Computed values

AlH3 adsorbed on Al-terminated θ-CuAl2(001) / rev-vdW-DF2 (remark: this method missed its lab check) / binding energy to the surface (negative if bound): -1.97 eV / energy of formation from Al(s) and H₂(g): -0.59 eV
oxygen vacancy in low-density amorphous InGaZnO₄ (5.24 g/cm³), 168-atom supercell, sample 6 / r2SCAN + transition-state theory (remark: a learned potential made the glass; not checked against measurements; corrected for the glass's own relaxation) / log10 D (cm²/s) at 100 °C, EF at the CBM, with trapping in charge state 0: -23.1 / log10 D (cm²/s) at 200 °C, EF at the CBM, with trapping in charge state 0: -18.6 / log10 D (cm²/s) at 300 °C, EF at the CBM, with trapping in charge state 0: -15.6 / log10 D (cm²/s) at 400 °C, EF at the CBM, with trapping in charge state 0: -13.4
copper (Fm3̄m), complex formed by two interstitial carbon atoms, supercell size: 108 sites / r2SCAN (remark: not checked against measurements) / binding energy (most stable structure identified, positive for attraction and negative for repulsion): 0.137 eV
Ga substituting for one W atom at a depth of 3.1 Å in W(100) / BEEF-vdW on rescaled rev-vdW-DF2 geometries (remark: the same calculation in rev-vdW-DF2 missed its lab check on pure metals) / substitution energy E_sub with GaH₃ gas minus 3/2 H₂ as the Ga reservoir and solid W as the W reservoir: -0.62 eV / energy of the impurity at this site relative to the same kind of site 4.6 Å deep (negative means more stable here): -0.41 eV